Computed values

Task: estimate the HSE06 on r2SCAN geometries result for a Ga atom (bonded to 4 O at 1.84 to 1.87 Å) in InGaZnO4 (amorphous, low density, 5.53 g/cm³) (quenched structure 2, no defects) (remark: such values missed their lab check; a learned potential made the glass).
Answer: quadrupole interaction constant C_Q of the ⁷¹Ga nucleus -10.5 MHz